DFT results

1. MnRbP (P4/nmm, #129), transition: Néel: r²SCAN+rVV10 fit to orders, mean field molecular-field Néel point (fit to ordered spin states) 1394 K
2. Li<sub>3</sub>MnCN<sub>3</sub> (P4/nmm, #129): r²SCAN+rVV10 E<sub>f</sub> -0.58 eV per atom
3. Pb2TiTcO6 (Pc): r²SCAN largest site-resolved magnetic moment 1.48 μB, saturation magnetic polarisation J<sub>s</sub> 0.00 T, energetic preference for ferromagnetism over the lowest-lying alternative ordering -274 meV per magnetic atom
4. CuI (P-3m1, #164): r²SCAN+rVV10 theoretical density 6.04 g/cm^3, E<sub>hull</sub> (compound itself excluded from the hull) 14 meV atom⁻¹, cohesive energy of the solid 2.97 eV per atom [experiment: CuI (F-43m): cohesive energy 124.6 kcal/mol (298 K); CuI (marshite, F-43m): density 5.68 g/cm³ (measured specific gravity)]
5. UBa<sub>3</sub>As<sub>4</sub> (I-43m, #217): GGA-PBE cell volume per atom 32.0 A^3/atom
6. Na3LuSnO5 (C2/m): r²SCAN magnetization M 0.00 μB per atom
7. MgTiN2 (R-3m): r²SCANh theoretical energy band gap 1.25 eV
8. Re<sub>2</sub>CaBaN<sub>4</sub> (P4/mmm, #123): r²SCAN cell volume per atom 14.4 A^3/atom